Computed values

Within r²SCAN, a Ga atom (neighbours O at 1.85, 1.96, 2.03 and 2.04 Å; H at 1.75 Å; nearest metal Ga at 2.94 Å; 1.75 Å from the defect) at an O vacancy holding two H (charge +2; as one H on metal and a hydroxyl; the missing O was bonded to 1 In and 2 Ga; nearest metals Ga at 1.9 Å, In at 2.2 Å, Ga at 2.5 Å, Ga at 2.8 Å and Ga at 3.6 Å) in amorphous InGaO_x (In/Ga = 1/2) (remark: not checked against measurements; a learned potential made the glass; without the cell's charged background, about 0.2 eV higher per unit of positive charge; with the core hole its sign may differ) is found to have an initial-state Ga 1s binding-energy shift (relative to its element's mean in the defect-free film) of 0.46 eV and an initial-state Ga 1s binding-energy shift (relative to the same atom without the defect) of 0.43 eV.
A defect pair of niobium substituting for hafnium and strontium substituting for hafnium in monoclinic HfO$_2$ (charge 0, spin 1/2, about C1 symmetry, nucleus: Sr with 7 O at 2.33 to 2.47 Å, part of the defect, 2.37 Å from the atom with the most spin) was studied in r²SCAN on HSE06 geometries (remark: this charge is never the stable one), where its net spin on the atom (in its Voronoi cell) equals 0.017 electrons.